| crystal | space group | system | method | result |
|---|---|---|---|---|
| CoRhPt4 | Cmme | 2/2 superlattice | r²SCAN | mean distance from Co to its 12 nearest neighbours 2.690 Å |
| W2CoIr | Pmma | 2 + 2 superlattice | r²SCAN | mean distance from Co to its 12 nearest neighbours 2.675 Å |
| CoPtCu | C2/m | - | PBEsol | mean distance from Co to its 12 nearest neighbours 2.574 Å |
| CrIrCo | P21/m | - | r²SCAN | mean distance from Co to its 12 nearest neighbours 2.549 Å |
| Co3Ni3Cu2 | Pmn2_1 | 2/2 superlattice | PBEsol | mean distance from Co to its 12 nearest neighbours 2.467 Å |
| Fe3Co3Ni2 | P2/c | 2/2 superlattice | PBEsol | mean distance from Co to its 12 nearest neighbours 2.471 Å; mean distance from Fe to its 12 nearest neighbours 2.478 Å |
| Co3Ni | C2/m | - | PBEsol | mean distance from Co to its 12 nearest neighbours 2.446 Å |